{"formula": "W(110), with half a layer of O in threefold hollows (2×1)", "case": "etch step *W + *OH + HF(g) → *W-F + H2O(g) (HF turning OH into H2O; once the site has reacted with 1 HF), 1.13 nm² surface cell", "xc": "r²SCAN+rVV10", "W-F separation at the saddle point (bond formed in the reaction) [Å]": 2.35, "O-H separation at the saddle point (bond formed in the reaction) [Å]": 2.16, "r(F-H) at the TS, bond broken [Å]": 0.95, "O–W separation at the saddle point (shortest of 3 bonds broken in the reaction) [Å]": 2.13, "length of the longest of 3 scissile O-W bonds in the transition-state geometry [Å]": 3.14, "lower bound on ν‡, the imaginary frequency at the saddle point [cm^-1]": 352}
{"formula": "freestanding (100)-oriented monoclinic HfO2 (P21/c) thin film with a thickness of 6 cation layers", "case": "2 N substituted for 3 O, 1× per 27 Å² surface cell on each side", "xc": "r²SCAN+rVV10", "remark": "not checked against measurements", "mean bond length of N bound to 4 cations (inside the film) [Å]": 2.08, "mean Bader charge of N bound to 4 cations (inside the film) [e]": -1.57}
{"formula": "bare Mo(110) surface", "case": "reaction Mo(NMe2)4 → C8H23MoN4* + H* (by C-H scission; Mo(NMe2)4 = tetrakis(dimethylamido)molybdenum) at a full inhibitor layer of acetylacetone (enol) (bound by Hacac → C5H7O2* + ½ H2; 3.3 per nm²), 1.54 nm² supercell", "xc": "r²SCAN+rVV10", "remark": "an unconfirmed saddle", "d(C–H) of the reacting pair at the TS [Å]": 1.78, "d(H–Mo) of the reacting pair at the TS [Å]": 2.03, "d(C–Mo) of the reacting pair at the TS [Å]": 3.85}
{"formula": "cerium-doped Hf0.5Zr0.5O2 in the polar Pca2_1 phase, Ce on 6.25% of cation sites", "case": "(111) film with ε_xx = ε_yy = +3% in the film plane, one quasirandom Hf15Zr15Ce2O64 supercell, monodomain, index 1 for the long axis, index 3 for the polarization direction relative to fluorite", "xc": "r²SCAN+rVV10", "clamped-ion e33 [C/m2]": 0.60, "internal-strain part of the piezoelectric stress constant e33 [C/m2]": -2.54, "clamped-ion elastic constant C33 [GPa]": 408}